Co diffusion along the Σ9 (221)[11̄0] STGB in fcc Cu; r2SCAN meta-GGA (remark: this method missed its lab check); Q along [11̄0] (formation + migration): 1.04 eV; Q along [114̄] (formation + migration): 1.04 eV; activation energy in the easiest direction minus the bulk value: -0.94 eV; minimum Q_gb plus segregation energy, relative to lattice diffusion: -0.94 eV
selenium diffusion along the Σ5 (210)[001] symmetric tilt grain boundary in fcc silver; r2SCAN meta-GGA (remark: this method missed its lab check; may depend on the cell's width); Q along [001] (formation + migration): 0.57 eV; Q along [12̄0] (formation + migration): 0.73 eV; activation energy in the easiest direction minus the bulk value: -0.64 eV; minimum Q_gb plus segregation energy, relative to lattice diffusion: -1.11 eV